Task: estimate the DFT-r2SCAN result for monoclinic Ca5O6Pd [C2/m].
Answer: elastic constant C11 223 GPa, elastic constant C12 71.3 GPa, elastic constant C13 78.2 GPa, elastic constant C22 222 GPa, elastic constant C23 78.3 GPa and elastic constant C33 215 GPa